Computed values

formula, symmetry, system, theory, remark, calculated band-gap energy [eV], expt.
β-germanium nitride, -, +3.6% shear strain between [1-100] and [11-20], DD-r2SCANH, -, 4.3, -
CuAu-type NbIr, -, -2.4% biaxial strain in the (100) plane, r2SCAN meta-GGA, -, 0.0, "unstrained NbIr (phase not stated): band gap 0 eV (a metal, no gap)"
Zr4Cu4Si3Ge, No. 6, -, DFT-LDA, -, 0.0, -
C3H5F5NNb, No. 33, -, optB88-vdW, -, 4.7, -
Cu4Ni2SiGeO10, No. 8, +2.25% uniaxial strain along [001], DFT (PBEsol), -, 0.0, -
NiAl2Se4, No. 12, -, DFT (PBEsol), not the ground state; doubtful, 0.0, -
Co3PdPt2, No. 38, no spin, HSE06 hybrid DFT, -, 0.0, -
NbAu2, No. 191, -3% biaxial strain in the (11-20) plane, HSE06 hybrid DFT, -, 0.0, -
Co4Au5, No. 139, spins ferromagnetic, DFT-LDA, -, 0.0, -
Zn2SbTi3O8, No. 166, +2% biaxial strain in the (10-10) plane, r2SCAN+SOC, -, 0.0, -
C2I4O2Pt2, C2/c, at 4 GPa, evGW@r2SCAN, -, 3.0, -
CoNi4, No. 71, -, r2SCAN meta-GGA, -, 0.0, -
TeP2O6F2, P-3, +2% biaxial strain in the (0001) plane, HSE12s, -, 5.1, -
MgCd2ZnTe4, No. 160, R3m order with 40% unlike pairs, HSE06 hybrid DFT, -, 1.9, -
In2Al2NAs3, No. 38, -, SCAN, -, 0.0, -
RbPbRhF6, No. 216, at 2 GPa, r2SCAN meta-GGA, -, 2.5, -
NaMnAsO4, No. 82, -, HSE06 hybrid DFT, -, 3.6, -
LuAgO2, No. 194, -, HSE06 hybrid DFT, -, 3.6, -
Hg2Be4SeTe5, No. 156, -, r2SCAN meta-GGA, -, 0.4, -
hexagonal hafnium diboride, -, +1% uniaxial strain along [1-100], HSE06 hybrid DFT, -, 0.0, "unstrained HfB2 (P6/mmm): band gap 0 eV (a metal, no gap)"
Ca2Co3Cd, No. 166, spins 120° order, HISS, -, 0.0, -
InGa6P3As4, No. 160, +3% biaxial strain in the (0001) plane, r2SCAN+rVV10, -, 0.7, -
Mn2AgSnTe4, No. 121, -, HSE06 hybrid DFT, -, 0.0, -
orthorhombic MnAl6, -, -0.8% uniaxial strain along [010], r2SCAN-L, -, 0.0, "unstrained MnAl6 (Cmcm): band gap 0 eV (metallic, no gap)"
WTiSi3C5, No. 156, -, DFT (PBEsol), -, 0.0, -
zirconium molybdate (ZrMo2O8), No. 164, -, DD-RSH-CAM, -, 6.2, -
NaNbWO6, No. 113, -, GW (G0W0@r2SCAN), -, 3.9, -
B1 yttrium nitride, -, +2.25% shear strain between [001] and [110], HSE06 hybrid DFT, -, 1.0, unstrained YN (Fm-3m): band gap 1.5 eV
Pd7In, No. 139, -4.5% uniaxial strain along [001], MS-B86bl, -, 0.0, -
FeRuPt4Ni4, No. 99, -0.75% biaxial strain in the (110) plane, HSE06 hybrid DFT, -, 0.0, -
La2Pd4GaAl3, P-4m2, -2.4% uniaxial strain along [001], HSE06 hybrid DFT, -, 0.0, -
pyrite-type lead dioxide, No. 205, -, HSEsol, -, 0.0, "PbO2 (β, P42/mnm): optical gap 1.7 eV"